DFT results

With r2SCAN+rVV10, we obtain for the band of the symmetric C-H stretch of CH3 bonded to N (2 modes per cell) at the reacting site before the step O-H* + (O)2Hf(NEtMe)2* → (O)3Hf(NEtMe)* + HNEtMe (earlier: Hf(NEtMe)4 binds at O-H and loses NEtMe as HNEtMe, then the grafted group loses NEtMe as HNEtMe to another O-H) on a-SiO₂ surface at a coverage of 4.1 OH/nm² (supercell cross-section 1.5 nm²) (remark: such values missed their lab check in r2SCAN+rVV10; one small patch, and a learned potential made the glass) a lowest harmonic normal-mode frequency within the band of 2950 cm⁻¹, an ω_harm (highest mode of the band) of 2971 cm⁻¹, a harmonic wavenumber ν̃ probed by a surface-normal electric field of 2950 cm⁻¹ and a ν̃_harm for in-plane polarised light of 2966 cm⁻¹.
With r2SCAN+rVV10, we obtain for NO on aminated monoclinic HfO₂(001) bearing 3.8 nm⁻² bridging NH₂ and 3.8 nm⁻² bridging OH (coverage 0.95 × 10¹⁴ cm⁻², molecular state) (remark: the surface is metastable, as it has a lower form) a slab deformation energy of 0.04 eV, an adsorbate distortion energy of 0.00 eV, an E_int between the deformed adsorbate and surface of -0.50 eV, a nonlocal vdW term of the adsorption energy of -0.15 eV, a ZPE change on adsorption of 0.04 eV and a highest adsorbate harmonic frequency of 1914 cm⁻¹.